Calculated properties

## intermetallic MnNiPdAl (I-4m2)
r²SCAN results
volume: 13.3 Å³ per atom

## potassium tin oxide KSnO2 (P-1)
r²SCAN results
volume: 17.6 Å³ per atom